Calculated properties

formula  case  functional  remark  result
SiO2 on Si(001) under 1.5% biaxial tension  Si atom (bonded to 1 H at 1.68 Å and 4 Si at 2.35 to 2.51 Å; bonded to the added H; 7.8 Å into the Si from the other interface) at interstitial H (charge -1; 8.8 Å into the Si from the interface) in a stack  r2SCAN ΔSCF on HSE06 geometries  atoms' shifts narrowly missed their lab check; one small model of the interface; the frozen core made Si's shifts 12% too large in test molecules  defect-induced shift in the Si 2p binding energy of the same atom -0.46 eV
cubic indium sesquioxide  In-site Hg, on the In site with 6 O neighbours at a mean 2.19 Å, net spin 0 μB at charge +1 and 1 μB at charge 0  r2SCAN  -  generalised configuration coordinate offset ΔQ between the +1 and 0 charge states 1.86 amu^½ Å; max. atomic displacement, +1/0 0.16 Å
wurtzite indium(III) nitride  N-site F, charge +2  PBEsol (partly with r2SCAN force constants) + T-matrix  not checked against measurements; the defect's scattering is probably a little low; a charged defect's resonance can depend on the cell's size; the host's gap nearly or wholly closes in this functional  lowest resonant phonon-scattering frequency, sharp or broad, from the scattering phase shifts 2.2 THz
gaseous BH(tBu)2⁺  doublet, cation of: bis(tert-butyl)borane  ωB97X-D3(BJ)  -  lowest Hirshfeld spin population on one tert-butyl ligand 0.10; highest Hirshfeld spin population on one tert-butyl ligand 0.70